Computed values

crystal, space group, functional, calculated least direct gap [eV], calculated band gap with spin-orbit coupling [eV]
Cu2ZnIrO6, "P1, No. 1", r2SCAN+U, 0.53, 0.29